Calculated properties

We ran PBEsol ΔSCF on r2SCAN+rVV10 geometries on an O atom (in C4H10AlO; bonded to C and Al, and to Ti of the surface) of the adsorbed product of the step AlMe2(OiPr) → AlMe(OiPr)* + Me* on bare TiN(100) surface (adsorption density 0.86 nm⁻²) (remark: not checked against measurements; the program warned about the relaxation's electronic state; the product may have lower forms; the hole is probably overscreened in this small cell) and found that its core-level O 1s binding-energy shift (relative to O bonded to C and Al in gaseous AlMe2(OiPr), after adding the adsorbate-free surface's work function) is -1.54 eV.